formula; symmetry; case; method; remark; result
Gd3ZnO; Pm-3m; (111) surface, ending in Gd3Zn over O; r2SCAN; -; vacuum work function 3.51 eV
KTaS5; P2_1/c; F-on-S substitution, site 4e at 0.45 0.08 0.05; r2SCAN with HSE06 band edges; -; "no. of unpaired electrons for defect charge +1 0.00; no. of unpaired electrons for defect charge 0 1; no. of unpaired electrons for defect charge -1 0.00"
m-zirconium oxide; -; complex formed by a Sr-on-Zr substitution and interstitial F; HSE06; "Sr_Zr–F_i(-1) can rearrange into a lower defect; the host may rearrange around Sr_Zr–F_i(-1); Sr_Zr–F_i can rearrange into a lower defect"; "(-3/-1) CTL above the VBM 2.24 eV; (-3/-1) CTL below the CBM 2.96 eV"
BaPt4Ge12; Im-3; neutral Pt vacancy, Pt-rich; r2SCAN; ends as Ge on Pt's site beside a vacancy of Ge; E_form 2.30 eV